Computed values

Holes in Sr₂Cu₂O₅ (Pbam) was studied in r2SCAN + SOC (remark: The undoped crystal's own electrons and holes change the coefficient by 10 μV/K or more up to 10²¹ per cm³ at 300 K, up to 10²¹ at 600 K and up to 10²¹ at 900 K, and the second set's often at heavier doping and lower temperature too. Those values, of which some even have their sign reversed, hang on the overlap, and on giving electrons and holes the same relaxation time. r2SCAN can close a real gap. HSE06 gives these bands a gap of 0.29 eV), where its Seebeck coefficient α for a doping density of 1e+18/cm³ at 900 K equals -35 μV K⁻¹, its Seebeck coefficient α for a doping density of 1e+19/cm³ at 900 K equals -35 μV K⁻¹, its Seebeck coefficient α for a doping density of 1e+20/cm³ at 900 K equals -34 μV K⁻¹ and its Seebeck coefficient α for a doping density of 1e+21/cm³ at 900 K equals -25 μV K⁻¹.

NiAs-type lanthanum monoiodide was studied in r2SCAN+rVV10, where its mean force-constant self-term for La equals 80 N/m and its mean force-constant self-term for I equals 75 N/m.

ZnAl₂Te₂Se₂ (C2) was studied in r2SCAN, where its CBM shift per unit temperature at 300 K excluding lattice expansion equals -0.20 meV/K, its fixed-lattice zero-point renormalisation of the conduction band edge equals -32 meV and its CBM renormalization at 300 K without thermal expansion equals -75 meV.

Within r2SCAN+rVV10, ZnGa₂Te₂Se₂ (P1) is found to have a mean force-constant self-term for Zn of 90 N/m, a mean force-constant self-term for Ga of 141 N/m, a mean force-constant self-term for Te of 122 N/m and a mean force-constant self-term for Se of 125 N/m.